First-principles data

## bare molybdenum(110), bis(cyclopentadienyl)dihydridomolybdenum adsorbed on a full inhibitor layer of bis(dimethylamino)dimethylsilane (bound by SiMe2(NMe2)2 → SiC6H17N2* + ½ H2; 2.0 per nm²), less one molecule per cell,, 1.54 nm² supercell
r²SCAN+rVV10 results
d(H_ads–Mo_surf), shortest: 1.87 Å
nearest molecule-to-surface Mo-Mo distance: 2.66 Å
precursor Mo height above the top non-hydrogen atom of the undisturbed layer: -2.5 Å
q<sub>Bader</sub> of the adsorbed molecule: -1.23 e